We ran DFT (r2SCAN) on TaNi4Ir [F-43m] and found that its volume is 12.0 Å³ per atom. When tialite (Al2TiO5) is calculated with G₀W₀@r²SCAN, before the exciton, the theoretical band gap by G0W0, before the exciton is 5.73 eV. We ran DFT (r2SCAN) on dolomite CaMg(CO3)2 and found that its density is 2.88 g/cm³, its energy above competing phases is -6 meV/atom and its cohesive energy is 5.93 eV/atom. In the lab, it shows a density of 2860 kg/m³ (dolomite, 300 K). When NiAsO3 [P1, No. 1] is calculated with r²SCAN+DMFT at 600 K, paramagnetic, the largest instantaneous local moment along one axis by DMFT is 1.92 μB, the paramagnet's largest lasting local moment along one axis by DMFT is 1.89 μB and the gap of the paramagnet by DMFT is 4.4 eV. We ran r²SCAN+U on 12R-Rb2LiFeF6 [R-3m, No. 166] and found that its bulk modulus is 46 GPa. We ran DFT (r2SCAN) on Zr9O2N4 [P-3c1, No. 165] and found that its magnetic moment is 0.00 μB per atom. We ran DFT (r2SCAN) on HfMn [Pm-3m, No. 221] and found that its largest atomic moment is 3.29 μB, its magnetisation is 0.78 T, its size of the spin polarisation at Fermi level is 59 % and its lead of parallel spins over the best other order is 4 meV per magnetic atom. When chalcopyrite CuAlSe2 is calculated with DD-r²SCANH with spin-orbit coupling, the excess of the least direct gap over the band gap by DD-r2SCANH is 0.00 eV.